First-principles data

orthorhombic ZnP [Pbca] by r2SCAN => shear modulus 55 GPa, modulus of elasticity 136 GPa
(110)-oriented tetragonal Cu3Zr4 surface [I4/mmm] by r2SCAN => electron work function 4.0 eV
hexagonal NbLaSi3 [P6_3/mmc], wavelength: 633, thickness: 10 by PBEsol, from the optical spectrum => free-carrier plasma frequency ω_p 3.06 eV
Ho4PtCd [F-43m] by r2SCAN => formation energy per atom -0.7 eV atom⁻¹
Ac2GeO5 [Pnma] by Boltzmann equation in r²SCAN => ratio of coherence conductivity κ_c to total lattice thermal conductivity κ_L at 300 K (BTE with the r2SCAN functional) 42.25 %, κ_ph anisotropy (most conductive over least conductive direction) at T = 300 K in r2SCAN 1.58, lattice thermal conductivity along the least conductive direction at 300 K (r2SCAN) 1.10 W m⁻¹ K⁻¹, mean fractional phonon linewidth ⟨Γ/ω⟩ at T = 300 K from r²SCAN 6.3 %, directionally averaged lattice thermal conductivity κ_L at 300 K from the r2SCAN phonon BTE 1.34 W m⁻¹ K⁻¹
orthorhombic Ti4O [Pmmm] by r2SCAN => volume per atom 14 Å^3/atom
BaAl2Si2O8 [P-3] by DD-r²SCANH with spin-orbit coupling => computed energy gap 9.1 eV
τ-AlMn, double counting: fixed, bands: r2scan, kelvin: 600, wavelength: 5000 by r²SCAN+DMFT at 600 K with a fixed double counting => PM-phase bandgap E_g in the DMFT calculation of optical spectra 0.0 eV, DMFT reflectance at 5000 nm 83 %, solar absorptance α_s of a planar surface (DMFT) 44.5 %
ZnGa2SiAs4 [I-42m] by r2SCAN => magnetic moment 0.0 Bohr magnetons per atom
(100)-oriented monoclinic PON surface [Cc] by r²SCAN+rVV10 => surface formation energy 1.4 J/m2
C49 TiSi2 [Cmcm] by r2SCAN => density 4.07 g/cm^3, signed distance to the hull of all other phases (positive above) -16 meV/atom, energy of cohesion 5.22 eV atom⁻¹, electronic density of states at the Fermi level N(E_F) 0.24 per eV per atom; vs experiment: density = 3.85 g/cm³ (C49, X-ray)
FeCo [R-3m], (02-21) surface by r2SCAN => electron work function 4.6 eV
mitrofanovite Pt3Te4 by r²SCAN+D4 => middle principal plasma frequency normalised by the highest 1, solar-weighted absorptance of a planar surface 36 %, absolute reflectance anisotropy between polarizations at 1064 nm 5 points
orthorhombic SnPdRh [Pnma] by phonons alone in r²SCAN, at 300 K => electron MFP at 300 K from r²SCAN 5.9 nm
orthorhombic Ni7Sr3N4 [Immm] by PBEsol => density 5.64 g/cm^3, signed distance to the hull of all other phases (positive above) 42 meV/atom, electronic density of states at the Fermi level N(E_F) 0.75 per eV per atom
tetragonal AlIn3Sb4 [I-42m] by r²SCAN+rVV10 => shear modulus 25 GPa, modulus of elasticity 63 GPa
tetragonal Zr4HfN4 [I4/m] by r2SCAN => density 8.29 g/cm^3, signed distance to the hull of all other phases (positive above) 27 meV/atom, energy of cohesion 7.11 eV atom⁻¹, electronic density of states at the Fermi level N(E_F) 0.45 per eV per atom
cubic Sn2Lu2O7 [Fd-3m] by Boltzmann equation in r²SCAN => ratio of coherence conductivity κ_c to total lattice thermal conductivity κ_L at 300 K (BTE with the r2SCAN functional) 24.00 %, lattice thermal conductivity anisotropy ratio κ_max/κ_min at 300 K (BTE, r2SCAN) 1.00, lowest directional κ_L at 300 K (r2SCAN, phonon BTE) 2.43 W m⁻¹ K⁻¹, mean fractional phonon linewidth ⟨Γ/ω⟩ at T = 300 K from r²SCAN 5.3 %, avg. lattice thermal conductivity (LTC) at 300 K with the r2SCAN meta-GGA 2.43 W m⁻¹ K⁻¹
orthorhombic V2BaO6 [C222] by DD-RSH-CAM with spin-orbit coupling => computed energy gap 6.2 eV
monoclinic FeSrTeO6 [C2] by harmonic phonons (r²SCAN, with PBEsol+U's Born charges) => minimum optical phonon frequency at q = 0 (r2SCAN, imaginary given as negative) 123 cm^-1, highest optical phonon frequency at the Gamma point calculated with r2SCAN without LO/TO splitting 718 cm^-1, softest cell-doubling zone-boundary phonon in r2SCAN (imaginary frequencies given as negative) 31 cm^-1, r2SCAN imaginary soft-mode frequency (most negative value, 0 if none) 0 cm^-1, highest r2SCAN phonon frequency 733 cm^-1, first moment of the normalized r2SCAN phonon density of states 371 cm^-1
cubic PtSrSi [P2_13] by r²SCAN+rVV10 => formation energy per atom -1.1 eV atom⁻¹
tetragonal TiGeO4 [P-42_1m] by r²SCAN with the gap of HSE06, with independent particles => film extinction coefficient at 633 nm 0.00, thin-film refractive index (n) at λ = 633 nm 2.26
tetragonal Al2RhMn [P4/mmm] by r2SCAN => formation energy per atom -0.7 eV atom⁻¹
tetragonal BeZnGe2N4 [I-4] by r2SCAN => r2SCAN-BTE κ_l ∥ a at 300 K 47.36 W m⁻¹ K⁻¹, b-axis κ_l at T = 300 K obtained by solving the BTE with the r²SCAN functional 47.36 W m⁻¹ K⁻¹, lattice contribution to the c-axis thermal conductivity at 300 K from Boltzmann transport theory at the r2SCAN level 57.80 W m⁻¹ K⁻¹, phonon mean free path at 50% cumulative lattice thermal conductivity at 300 K (BTE, r2SCAN) 203.6 nm, direction-averaged phonon thermal conductivity of the isotopically pure crystal at 300 K from the Boltzmann transport equation with r2SCAN 60.02 W m⁻¹ K⁻¹, four-phonon scattering rate of heat-carrying phonons normalized to their total rate at 300 K (Boltzmann equation, r2SCAN functional) 2.2 %
cubic Sn2Gd2O7 [Fd-3m] by HSE06, on the structure from r²SCAN => high-frequency relative permittivity 3.93
cubic CdSr3O4 [Pm-3m] by r²SCANh => formation energy per atom -2.5 eV atom⁻¹
B1 ZnO by r2SCAN => density 6.96 g/cm^3, signed distance to the hull of all other phases (positive above) 103 meV/atom, energy of cohesion 3.69 eV atom⁻¹; vs experiment: density = 6.91 g/cm³ (rock salt); ZnO (P63mc): cohesive energy = 3.78 eV per atom (heats of formation)
tetragonal SnLa4Se3 [I4/mmm] by the bands' velocities (r²SCAN, with PBEsol's spin-orbit correction) => Drude plasma frequency from r2SCAN, SOC-corrected where applicable 3.57 eV
Zn2SiO4 phase II by r²SCANh => magnetic moment 0.0 Bohr magnetons per atom
tetragonal TaHfN2 [P4/mmm] by r2SCAN => magnetic moment 0.0 Bohr magnetons per atom
cubic FeCu6O8 [Fm-3m] by r²SCAN+U => formation energy per atom -0.9 eV atom⁻¹
hexagonal Al3Ir [P6_3/mmc] by PBEsol => compression modulus 160 GPa